Calculated properties

[r²SCAN+rVV10] Si(100)-(2×1) with two Cl atoms per dimer, one at each end, In atom (in C2H6In; bonded to 2 C, and to Cl of the surface) of reacted InMe3 (split into C2H6ClIn (with Cl from the slab, with no bond to the surface) and CH3 (on Si)), surface coverage 0.85 nm⁻² (remark: other products may be lower): bond length In-C = 2.14 Å, bond length In-Cl (to the surface) = 2.40 Å, height above the adsorbate-free surface's top heavy atom = 2.9 Å
[r²SCAN+rVV10] bare (110) face of RuAl, In atom (in CH3In; bonded to C, and to 2 Ru and 2 Al of the surface) of reacted InMe3 (split into CH3In (on Al and Ru) and 2 × CH3 (on Al and Ru)), surface coverage 1.00 nm⁻² (remark: other products may be lower): bond length In-C = 2.15 Å, shortest bond length In-Ru (to the surface) = 2.62 Å, longest bond length In-Ru (to the surface) = 2.69 Å, shortest bond length In-Al (to the surface) = 2.98 Å, longest bond length In-Al (to the surface) = 3.02 Å, height above the adsorbate-free surface's top heavy atom = 2.1 Å